Relaxed structures from a DFT study of the aqueous oxidation of the Si-H bond of SiH2(NH2)-H (a cluster model of hydrogen-rich nitride or polysilazane) by peracetic acid; 3 further explicit waters, multistep oxidation

They can include metastable forms and fragments. Learned potentials proposed many of the starting structures.

The reactants' complex (2 C, 15 H, 1 N, 6 O and 1 Si atoms, singlet), relaxed in B3LYP-D4 in a continuum of water:
25
pbc="F F F"
N 0.29 0.256 2.099
Si -0.415 1.71 2.757
H 0.697 2.551 3.261
O 0.061 1.001 -2.01
O -1.114 1.089 -1.199
C -1.69 -0.107 -0.953
C -2.909 0.06 -0.098
O -1.252 -1.164 -1.36
O 1.855 0.838 -0.166
O 3.077 -1.517 -0.906
O 1.063 -2.02 -2.692
H 0.8 0.952 -1.297
H 0.918 -0.249 2.73
H -1.375 1.48 3.871
H -1.131 2.407 1.664
H 0.266 -1.632 -2.268
H -3.728 -0.53 -0.533
H -3.202 1.112 0.003
H -2.68 -0.354 0.897
H 1.332 0.628 0.657
H -0.372 -0.42 1.712
H 3.899 -1.385 -1.402
H 2.357 0.012 -0.376
H 2.4 -1.758 -1.587
H 0.854 -2.961 -2.8

The products' complex (2 C, 15 H, 1 N, 6 O and 1 Si atoms, singlet), relaxed in B3LYP-D4 in a continuum of water:
25
pbc="F F F"
N 1.601 -0.871 2.721
Si 0.271 0.235 1.677
H -0.703 -1.119 0.081
O 0.021 -1.135 0.758
O 0.152 1.64 -1.105
C -0.841 1.806 -0.386
C -2.006 2.662 -0.806
O -0.973 1.252 0.791
O 0.422 -0.585 -2.808
O 1.943 -2.082 -0.983
O -1.792 -1.226 -1.275
H 2.025 -0.326 3.479
H 2.371 -1.212 2.136
H 1.382 1.162 1.375
H -0.496 0.413 2.927
H -1.093 -1.077 -1.958
H -2.906 2.03 -0.878
H -1.815 3.142 -1.773
H -2.204 3.424 -0.037
H 0.409 0.268 -2.329
H 1.172 -1.697 3.152
H 2.792 -1.661 -0.786
H 1.041 -1.136 -2.276
H 1.334 -1.775 -0.27
H -2.108 -2.13 -1.427

An intermediate (2 C, 15 H, 1 N, 6 O and 1 Si atoms, singlet), relaxed in B3LYP-D4 in a continuum of water:
25
pbc="F F F"
N -0.163 3.288 -1.75
Si -0.268 1.651 -0.547
H -1.27 2.366 0.277
O -0.17 0.18 0.553
O -1.465 -0.422 0.707
C -1.532 -1.664 0.193
C -2.884 -2.268 0.426
O -0.604 -2.212 -0.371
O 1.918 -1.341 -1.266
O 3.512 -0.698 0.961
O 1.366 -0.299 2.765
H 0.494 3.158 -2.527
H -1.071 3.515 -2.17
H -0.777 0.884 -1.707
H 1.181 1.805 -0.278
H 1.411 0.506 3.304
H -2.763 -3.123 1.109
H -3.266 -2.649 -0.533
H -3.59 -1.548 0.858
H 1.027 -1.543 -0.904
H 0.144 4.125 -1.244
H 2.834 -0.543 1.654
H 2.199 -2.163 -1.696
H 2.984 -0.931 0.165
H 0.755 -0.074 2.023

An intermediate (2 C, 15 H, 1 N, 6 O and 1 Si atoms, singlet), relaxed in B3LYP-D4 in a continuum of water:
25
pbc="F F F"
N -1.157 -2.297 -0.464
Si 0.639 -1.186 -0.471
H -0.12 -0.235 -1.32
O -0.795 2.172 1.606
O -1.407 2.168 0.311
C -2.248 1.123 0.127
C -2.907 1.213 -1.216
O -2.436 0.259 0.957
O 3.974 -0.835 1.564
O 2.133 -0.216 -0.372
O 1.723 2.109 0.916
H -1.473 -2.536 -1.408
H -1.074 -3.177 0.055
H 0.481 -1.173 1
H 1.234 -2.371 -1.14
H 0.189 2.139 1.354
H -3.963 1.485 -1.059
H -2.431 1.961 -1.862
H -2.873 0.221 -1.687
H 3.322 -0.651 0.844
H 4.302 -1.727 1.376
H -1.909 -1.758 -0.022
H 2.574 -0.047 -1.22
H 2.305 2.107 1.692
H 1.917 1.255 0.438
